When cubic Mg4TeS3 in P-43m is calculated with AM05, the volume per atom is 25.2 Å³/atom. When CaAl2B2O7 in R32 is calculated with PET-MAD-S 1.6 (machine-learned potential) (remark: without LO-TO splitting), the highest optical phonon frequency at Γ is 1256 cm⁻¹. When BaAg2MoS4 in I222 is calculated with BEEF-vdW (remark: not the ground state), the volume per atom is 25.5 Å³/atom. When rhombohedral MnFe2Ni in R-3m is calculated with PBEsol+DMFT, the largest lasting magnetic moment of any d shell in the paramagnetic regime is 2.977 μ_B and the maximum short-time (τ = 0) d-shell moment is 3.327 μ_B. We ran PET-OMat-S (machine-learned potential) on orthorhombic Mn2OsSi in Pmmm (on the lattice of Mn2FeSi) (remark: without LO-TO splitting) and found that its highest optical phonon frequency at Γ is 454 cm⁻¹. We ran LDA on cubic Hf3Bi in Pm-3n and found that its volume per atom is 20.9 Å³/atom. We ran r²SCAN on CoPtNiAl3 in P4mm and found that its calculated VBM–CBM gap is 0.00 eV. We ran HSE06 on orthorhombic CaCoOS in Cmc2_1 and found that its volume per atom is 17.1 Å³/atom. We ran LDA (VWN) on monoclinic LaThN2I in P2_1/m (at 3 GPa) and found that its calculated minimum direct energy gap is 2.215 eV. We ran PET-OMAD-S (machine-learned potential) on rhombohedral CsK2InCl6 in R-3 and found that its heat of formation is -1.69 eV per atom. When monoclinic InPbTe in C2/m is calculated with rVV10, the calculated VBM–CBM gap is 0.00 eV. When YMn2Ga2C in P4/mmm is calculated with PBEsol, the net spin moment is 0.27 μ_B/atom.